Simulation summary

When Bi2Se3 (P21/m, #11) is calculated with r2SCAN+rVV10, the calculated minimum direct band gap is 1.249 eV. In experiments on Bi2Se3 (tetradymite type, R-3m), the band gap is 0.28 eV.

When ordered Mg0.75Hg0.25Se (P-43m, #215) (+0.8% biaxial strain in the (111) plane) is calculated with PBEsol+D3(BJ), the calculated minimum direct band gap is 1.500 eV.

We ran HISS on Cu2HgSnS2Se2 (C2) and found that its calculated minimum direct band gap is 1.118 eV and its hole effective mass (harmonic mean over directions) is 0.284 m_e.

When ZnCu2SiS2Se2 (Fmm2, #42) is calculated with r²SCAN, the calculated minimum direct band gap is 1.213 eV.